DFT results

Calculations on Cr2Se2IBr(0 0 1) (space group Pmm2, orthorhombic) with r2SCAN+rVV10 yield a surface energy of 0.1 J/m².

With DFT (r2SCAN), we obtain for La2Au3Sn (space group Pmm2, orthorhombic) a ΔEf of -0.9 eV/atom.

With hybrid DFT (HSE06), we obtain for CaMn2P2 (space group I4/mmm, tetragonal) a computed energy gap of 0.7 eV.

Calculations on KNa2Sc2TiSe6 (space group P-1, triclinic) with DFT (r2SCAN) (remark: the magnetic order is undecided) yield a magnetic moment per atom of 0.1 μ_B/atom.

Calculations on Sr3Co2O5(OH)2·2H2O (space group C2, monoclinic) with r2SCAN+U+rVV10 yield a ΔEf of -1.8 eV/atom.

With DFT (r2SCAN), we obtain for Nb3V2Ge (space group C2/m, monoclinic) a calculated density of 7.90 g/cm³, an E_hull (compound itself excluded from the hull) of 53 meV atom⁻¹, a cohesive energy of 5.65 eV/atom and a DOS(EF) of 1.02 per eV per atom.

Calculations on Ba2Sr2BiSbTe (space group P2_12_12_1, orthorhombic) with r2SCAN+rVV10 yield a magnetic moment per atom of 0.0 μ_B/atom.

With DFT (r2SCAN), we obtain for ScPtAl (space group I4mm) a bulk modulus B of 123 GPa.

With r2SCAN+rVV10, we obtain for TiGeNbTe4 (space group P1, triclinic) a ΔEf of -0.6 eV/atom.

With r2SCAN+rVV10, we obtain for Cr2WSe5 (space group C2/m, monoclinic) a calculated density of 7.02 g/cm³, an E_hull (compound itself excluded from the hull) of 96 meV atom⁻¹, a cohesive energy of 4.33 eV/atom and a DOS(EF) of 0.25 per eV per atom.

With DFT (PBEsol), we obtain for Sc3CrN (space group P-1, triclinic) an elastic shear modulus of 48 GPa and a Young's modulus of elasticity of 121 GPa.

With r2SCAN+rVV10, we obtain for IrZn2Sb (space group P6_3/mmc, hexagonal) an atomic volume of 20 Å3/atom.